Calculated properties

| Compound | Symmetry | Method | Result | lab value |
|---|---|---|---|---|
| Sr2LaFe2O7 | I4/mmm | r2SCAN meta-GGA | bulk modulus 150 GPa | - |
| Mg$_{2}$Ga$_{5}$ | I4/mmm | DFT (PBEsol) | phonon-limited resistivity at 300 K along the best direction 13.71 μΩ cm; ratio of the highest to the lowest resistivity by direction 2.14; phonon-limited resistivity at 77 K by Ziman's formula 2.94 μΩ cm; rise of the phonon-limited resistivity with temperature at 300 K 0.356 % per K; Drude lifetime of the electrons at 300 K 11.5 fs; plasma energy in PBEsol 5.04 eV | - |
| olivine Mn$_{2}$GeS$_{4}$ | - | r2SCAN meta-GGA | density 3.64 g/cm³; energy above competing phases -3 meV/atom; cohesive energy 3.97 eV/atom | density = 3.59 g/cm³ (orthorhombic, calculated from X-ray cell) |
| Th$_{2}$Fe$_{17}$ | R$\bar{3}$m | r2SCAN+DMFT at 600 K with a fixed double counting | daylight transmittance of a metal's 10 nm film by DMFT 19 %; paramagnet's gap in DMFT's optics 0.0 eV; weight of the conductivity under 0.5 eV by DMFT, as a share of the bands' 82 %; absorption coefficient at 5000 nm by DMFT 31.8 per μm; reflectance at 5000 nm by DMFT 86 %; solar absorptance of a flat surface by DMFT 32.5 % | - |
| Li2HgSiO4 | I-42m | r2SCAN meta-GGA | formation energy -2.1 eV/atom | - |
| perovskite CaRhO$_{3}$(010) slab | - | r2SCAN meta-GGA | surface energy 1.4 J/m2 | - |
| Rb$_{2}$GeTeO$_{6}$ | Fm$\bar{3}$m | HSE06 hybrid DFT | calculated band gap 0.0 eV | - |
| InScF6 | R-3 | r2SCAN+rVV10 | density 4.07 g/cm³; energy above competing phases 5 meV/atom; cohesive energy 5.05 eV/atom | - |
| Zr$_{3}$In$_{2}$Al | P4/mmm | r2SCAN meta-GGA | bulk modulus 103 GPa | - |
| CaHf(BO$_{3}$)$_{2}$ | R$\bar{3}$ | HSE06 hybrid DFT | calculated least direct gap 6.99 eV; calculated band gap with spin-orbit coupling 6.97 eV | - |
| TlPt$_{2}$Se$_{3}$ | P$\bar{3}$m1 | Boltzmann equation in r2SCAN | share of the lattice thermal conductivity that is tunnelling between modes at 300 K by the Boltzmann equation in r2SCAN 4.44 %; ratio of the best direction's lattice thermal conductivity to the worst's at 300 K by the Boltzmann equation in r2SCAN 9.54; lattice thermal conductivity in its worst direction at 300 K by the Boltzmann equation in r2SCAN 0.41 W/(m K); mean width of the phonons, as a share of their frequency, in r2SCAN at 300 K 1.3 %; mean lattice thermal conductivity in r2SCAN at 300 K 2.76 W/(m K) | - |
| MgSiAsP | I2$_{1}$2$_{1}$2$_{1}$ | strained cells' levels (r2SCAN, without spin-orbit coupling) | electrons' deformation potential 3.2 eV | - |